[r²SCAN+rVV10] monoclinic (P21/c) ZrO2 with Ba on 3.12% of the cation sites and compensating vacancies on 1.56% of the O sites, stress-free, one quasi-random Zr31BaO63 cell: average clamped static dielectric constant = 20.1, minimum principal value of the static relative permittivity tensor at fixed strain = 16.6, median principal value of the static relative permittivity tensor, constant strain = 21.5, greatest principal value of the static relative permittivity tensor at zero strain change = 22.3
[PBE0-D3(BJ)] gas-phase reaction SbH3 → SbH2 + H: r(Sb-H), leaving ligand, reactant geometry = 1.708 Å, cumulative Wiberg-Mayer bond order of the leaving ligand to the remaining fragment = 0.99, relaxed force constant (1/compliance constant) of the scissile bond = 228 N/m, net Bader charge on the leaving group in the reactant = -0.32 e, unrelaxed electronic dissociation energy = 285 kJ mol⁻¹
[HSE06 ΔSCF on r²SCAN+rVV10 geometries] α-Al2O3 (0001) (hydroxylated, bridging OH: 15.3 nm⁻²), C atom (in C3H8HfN; bonded to 2 H, N and C) of the adsorbed product of the step O-H* + (O)2Hf(NEtMe)2* → (O)3Hf(NEtMe)* + HNEtMe (earlier: Hf(NEtMe)4 binds at O-H and loses NEtMe as HNEtMe, then the grafted group loses NEtMe as HNEtMe to another O-H), coverage 0.73 per nm² (remark: not checked against measurements; the product may have lower forms): carbon 1s core-electron binding energy shift (ΔCEBE) from C bonded to 2 H, N and C in gaseous tetrakis(ethylmethylamino)hafnium = -1.00 eV
[rev-vdW-DF2] reaction Rh(acac)* → Rh* + acac* on Rh(111), acac: acetylacetonate (remark: the saddle has no imaginary mode on a rigid slab): d(Rh–O) at the transition state for the bond being cleaved = 2.63 Å, q_Bader(ads) at the TS = -0.50 e, ZPE difference between transition state and initial state = -0.04 eV
[HSE06 on r²SCAN geometries] amorphous mixed oxide of indium, gallium and zinc in the atomic proportions 5:1:3, O atom (bonded to 3 In and 1 Zn at 1.97 to 2.52 Å), defect-free, quenched sample 1 (remark: such values missed their lab check; a learned potential made the glass): electric quadrupole coupling constant C_Q of the O-17 nucleus = 4.14 MHz
[LC-ωPBE-D3(BJ)/SMD//B3LYP-D4] cleavage of the Si–O bond by HF in water for the SiF3-OSi(OSiH3)3 cluster model of SiO2, 3 further explicit waters, etchant at 1 mol/L, associative path (remark: this method missed its lab check): free energy of activation ΔG_act (25 °C, max. rise from reactants or any prior minimum) = 34.4 kJ mol⁻¹, log10 of the per-bond transition state theory rate in s⁻¹ at 25 °C in 1 M etchant = 6.8
[rev-vdW-DF2] NH2 on the (111) surface of copper: shortest N–Cu bond length between adsorbate and surface = 1.97 Å, r(N–H) within the adsorbate = 1.02 Å
[ωB97M-V//ωB97X-D3(BJ)] the gas-phase dissociation Ga(SH)⁺ → Ga⁺ + SH (remark: not checked against measurements): dissociation energy (T = 0 K) = 0.56 eV
[r²SCAN ΔSCF] amorphous Ga-Zn oxide (Ga:Zn = 1:1), O atom (of those within 4 Å) whose 1s level changes most at an O vacancy holding one H (charge -1; with two electrons trapped on metals) (remark: not checked against measurements; a learned potential made the glass; without the cell's charged background, about 0.2 eV higher per unit of positive charge; most sites are probably less stable than at charge +1): mean shift in O 1s core-electron binding energy (ΔCEBE) across 6 sites, measured from the oxygen average in the defect-free film = -0.54 eV, O 1s BE shift vs. the defect-free film's O mean (lowest of 6 sites) = -1.22 eV, O 1s chemical shift with respect to the average O 1s binding energy in the defect-free film, highest of 6 sites = 0.35 eV
[LAK on r²SCAN geometries] a-InGaZnO4 obtained at a quenching rate of 3 K ps⁻¹, In atom (bonded to 4 O; to 5 O without the defect; 2.29 Å from the defect) at an O vacancy (charge +2; the missing O was bonded to 3 In; nearest metals In at 2.2 Å, In at 2.3 Å, In at 2.4 Å, Zn at 2.8 Å and Ga at 3.4 Å) (remark: such values missed their lab check, which had only other elements; a learned potential made the glass; includes a lasting rearrangement of the glass; the sign means little, as η is near 1): ¹¹⁵In C_Q = 187 MHz
[PBEsol] θ-CuAl2, Ti substitutional on Al (remark: not checked against measurements): relaxation volume = -0.7 Å3, slope of the defect formation energy versus biaxial strain in the (001) plane (tensile positive) = 13 meV/%, slope of defect formation energy vs. axial tensile strain, uniaxial stress in the [100] direction = 4 meV/%
[HSE06] β-Ga2O3, Ti substitutional on Ga, in its lowest form at each charge (remark: the supercell may bias an open shell's anisotropy; not checked against measurements): (+1/0) charge transition level above the VBM at -1.5% hydrostatic volume change = 3.548 eV, (+1/0) charge transition level above the VBM at +1.5% hydrostatic volume change = 3.466 eV, ε(+1/0) − E_VBM at -2% biaxial (001) strain = 3.616 eV, ε(+1/0) − E_VBM at +2% biaxial (001) strain = 3.292 eV, thermodynamic transition level ε(+1/0) relative to the valence band maximum, uniaxial stress along [100] giving -1% strain = 3.516 eV, thermodynamic transition level ε(+1/0) relative to the valence band maximum, uniaxial stress along [100] giving +1% strain = 3.495 eV
[rev-vdW-DF2] NH* on Ru(0001) at a NH precoverage of 5.9 nm⁻², 1.02 nm² cell: net atoms-in-molecules (AIM) charge of the adsorbate = -0.65 e, adsorption-induced work function change = -0.17 eV, maximum harmonic vibrational wavenumber of the adsorbate = 3375 cm^-1
[rev-vdW-DF2//r²SCAN+rVV10] amorphous SiO2 slab with an areal density of 4.1 OH per nm², etch step (*O)3Si(OH) + HF(g) + H2O(g) → (*O)2SiF(OH) + *OH + H2O(g) (HF breaking the Si-O back bond, with H2O as the proton's relay), at a site where one Si atom starts bonded to O at 1.59, O at 1.61, O at 1.64, O at 1.65 Å, 1.45 nm² cell (remark: r2SCAN+rVV10 missed its lab check on barriers; one patch of a glass that a learned potential made; one site of one small amorphous model; the surface is metastable, as it has a lower form): barrier height measured from the adsorbed state = 1.04 eV, ΔETS (relative to the separated reactants) = -0.33 eV, reverse activation energy from the adsorbed products = 1.45 eV
[transition-state theory on PBE0-D3(BJ)] gas-phase reaction Mg(iPr)2 → MgH(iPr) + propene (remark: not checked against measurements): decadic logarithm of k∞ in s⁻¹ at a temperature of 200 °C = -0.8, decadic logarithm of k∞ in s⁻¹ at a temperature of 300 °C = 1.7, decadic logarithm of k∞ in s⁻¹ at a temperature of 400 °C = 3.4
[DLPNO-CCSD(T)/CBS//B3LYP-D4 plus ωB97M-V/SMD solvation] aqueous cleavage of the Si-H bond of Si(OSiH3)(SiH3)2-H (a cluster model of silicon's native oxide) by F⁻, 3 further explicit waters, etchant at 1 mol/L, associative path (remark: this method missed its lab check; the change with temperature is unreliable): log10 of the per-bond transition state theory rate in s⁻¹ at 80 °C in 1 M etchant = -3.5